First-principles data

Task: estimate the r2SCAN result for LaCuSi [P-6m2] (on the lattice of LaZnSi).
Answer: average nearest-neighbor distance ⟨dNN⟩ 2.715 Å and ⟨d⟩ from the Cu site to its 3 NNs 2.430 Å

Q: What does LDA give for AgCuZnSiSe4 [I-4]?
A: The formation energy from the elements is -0.3 eV atom⁻¹.

Q: What does PBEsol give for CdNiC2O6 [R-3]?
A: The magnetization M is 0.2 μ_B/atom.

Q: What does HSE06 give for Mn3Te4 [R-3m] (remark: doubtful: it includes the strain energy of another functional's geometry)?
A: The formation energy from the elements is -0.5 eV atom⁻¹.

Q: What does vdW-DF give for TiPt2S3Se3 [P3m1]?
A: The atomic volume is 23 A^3/atom.

Task: estimate the r2SCAN+rVV10 result for InAg [P63/mmc].
Answer: density of states within about 0.2 eV of the Fermi energy 0.406 states/eV per atom and mean Fermi velocity ⟨vF⟩ 11.19 10⁵ m/s

Q: What does r2SCAN give for Pb4ZnS4Te [Imm2]?
A: The calculated bandgap energy is 0.3 eV.

Task: estimate the HSE06 result for TiNbVW [F-43m] ((001) plane strained biaxially by -1.5%).
Answer: atomic volume 16 A^3/atom

Task: estimate the HSE06+D3(BJ) result for TaMoS3Te [P3m1] ((0001) plane strained biaxially by +2%).
Answer: calculated bandgap energy 0.0 eV

Q: What does HSE06 give for NbWMo4 [Cmmm]?
A: The K0 is 279 GPa.

Q: What does r2SCAN give for LiYRhBi [F-43m]?
A: The formation energy from the elements is -0.7 eV atom⁻¹.

Q: What does LDA (VWN) give for Ti2VC [P6_3/mmc]?
A: The density of states within about 0.2 eV of the Fermi energy is 1.128 states/eV per atom.

Q: What does HSE06 give for Pb3HgSTe3 [Pm]?
A: The ρ is 6.731 g/cm3, the average nearest-neighbor distance ⟨dNN⟩ is 2.861 Å, the lattice parameter a is 6.631 Å, the lattice parameter b is 4.739 Å, the lattice parameter c is 9.711 Å and the β (conventional cell) is 90.52 °.

Q: What does HSE06+D3(BJ) give for InGaO3 [Cmc2_1] (uniaxial strain ∥ [100]: +1.5%)?
A: The calculated bandgap energy is 3.3 eV.
Experiment gives unstrained InGaO3 (β-Ga2O3 type, C2/m) a band gap of 3.3 eV (approximate).

Task: estimate the PBEsol result for InBN2 [P-4m2].
Answer: atomic volume 10 A^3/atom

Q: What does PBEsol give for ordered Ta0.25Nb0.75C [Pm-3m] (remark: without LO-TO splitting)?
A: The highest optical phonon frequency at Γ is 603 cm^-1.